Computed values

| Crystal | System | Functional | Remark | Segregation energy E<sub>seg</sub> (zero: solute substituting in bulk RuAl, negative: bound) [eV] |
|---|---|---|---|---|
| S substituting for Al at the Σ5 (310)[001] symmetric tilt grain boundary in CsCl-type RuAl | substituting for Al 2.6 Å from the boundary plane, one solute atom per 0.84 nm² | r²SCAN | not checked against measurements | 0.28 |